First-principles data

Crystal, Case, Method, Remark, Result
protolytic elimination of CH4 from In(CH3O)(CH3)2 + CH3OH to form In(CH3O)2(CH3) in the gas phase, -, PW6B95-D3(BJ)//ωB97X-D3(BJ), -, reaction enthalpy at 298 K -49.4 kJ/mol
protolytic elimination of H2 from GeH3F + HF to form GeH2F2 in the gas phase, -, PW6B95-D3(BJ)//ωB97X-D3(BJ), -, reaction enthalpy at 298 K -61.3 kJ/mol
the gas-phase ligand exchange Rh(acac)(cod) + Al(CH3)2Cl → Rh(cod)Cl + Al(acac)(CH3)2, "acac: acetylacetonate, cod: 1,5-cyclooctadiene", PBE0-D3(BJ)//ωB97X-D3(BJ), not checked against measurements, reaction enthalpy at 298 K -46.9 kJ/mol
the gas-phase ligand exchange WHBr4 + BH3 → WH2Br3 + BH2Br, -, r2SCAN-D4//ωB97X-D3(BJ), not checked against measurements; strong spin-orbit coupling is left out, reaction enthalpy at 298 K -1.8 kJ/mol
gas-phase oxidative addition Rh(EtCp) + H2O → RhH(EtCp)(OH), -, ωB97M-V//ωB97X-D3(BJ), this method missed its lab check on transition metals' reaction enthalpies, reaction enthalpy at 298 K -99.2 kJ/mol; Gibbs energy of reaction at 100 °C and 1 bar -36.3 kJ/mol; Gibbs energy of reaction at 200 °C and 1 bar -19.2 kJ/mol; Gibbs energy of reaction at 300 °C and 1 bar -2.2 kJ/mol; Gibbs energy of reaction at 400 °C and 1 bar 14.7 kJ/mol
gas-phase ligand exchange MoO2(acac)2 + BH3 → MoH(O)2(acac) + BH2OC(CH3)(CHC(CH3)(O)), acac: acetylacetonate, ωB97M-V//ωB97X-D3(BJ), not checked against measurements, reaction enthalpy at 298 K -64.3 kJ/mol; Gibbs energy of reaction at 100 °C and 1 bar -79.1 kJ/mol; Gibbs energy of reaction at 200 °C and 1 bar -83.2 kJ/mol; Gibbs energy of reaction at 300 °C and 1 bar -87.2 kJ/mol; Gibbs energy of reaction at 400 °C and 1 bar -91.2 kJ/mol
the gas-phase abstraction Ru(MeCp)2 + CH3 → Ru(cyclo[C(CH2)CHCHCHCH])(MeCp) + CH4, -, PW6B95-D3(BJ)//ωB97X-D3(BJ), the same calculation in ωB97M-V missed its lab check on transition metals' reaction enthalpies, reaction enthalpy at 298 K -57.4 kJ/mol
vapor-phase ligand metathesis of TaH2F3 with AlH3 giving TaH3F2 and AlH2F, -, PBE0-D3(BJ)//ωB97X-D3(BJ), not checked against measurements, reaction enthalpy at 298 K -19.2 kJ/mol
the gas-phase silylation NbCl5 + Si2Cl6 → Nb(SiCl3)Cl4 + SiCl4, -, PBE0-D3(BJ)//ωB97X-D3(BJ), not checked against measurements, reaction enthalpy at 298 K 9.0 kJ/mol
the gas-phase ligand exchange GeH(CH3)3 + Al(CH3)3 → Ge(CH3)4 + AlH(CH3)2, -, PBE0-D3(BJ)//ωB97X-D3(BJ), not checked against measurements, reaction enthalpy at 298 K 11.3 kJ/mol
the gas-phase abstraction Hf(CH3O)4 + CH3 → Hf(CH3O)3(HCHO) + CH4, -, r2SCAN-D4//ωB97X-D3(BJ), the same calculation in ωB97M-V missed its lab check on transition metals' reaction enthalpies, reaction enthalpy at 298 K -47.0 kJ/mol
the gas-phase silylation Al(CH3)2Cl + Si2Cl6 → Al(SiCl3)(CH3)Cl + SiCl3CH3, -, ωB97M-V//ωB97X-D3(BJ), not checked against measurements, reaction enthalpy at 298 K -22.1 kJ/mol; Gibbs energy of reaction at 100 °C and 1 bar -27.6 kJ/mol; Gibbs energy of reaction at 200 °C and 1 bar -29.5 kJ/mol; Gibbs energy of reaction at 300 °C and 1 bar -31.5 kJ/mol; Gibbs energy of reaction at 400 °C and 1 bar -33.5 kJ/mol